Compound & Case & Functional & Remark & lg(D / cm² s⁻¹) at 100 °C, Fermi level at EC, with trapping at charge 0 & lg(D / cm² s⁻¹) at 200 °C, Fermi level at EC, with trapping at charge 0 & lg(D / cm² s⁻¹) at 300 °C, Fermi level at EC, with trapping at charge 0 & lg(D / cm² s⁻¹) at 400 °C, Fermi level at EC, with trapping at charge 0 \\
\hline
oxygen vacancy in low-density amorphous InGaZnO4 (5.24 g/cm³) & mean over samples & HISS + transition-state theory with r2SCAN prefactors & a learned potential made the glass; not checked against measurements & -32.7 & -25.8 & -21.4 & -18.3 \\